First-principles data

formula, space group, functional, calculated least direct gap [eV]
Gd₂MgCrO₆, P-1, DFT-HSE06, 2.58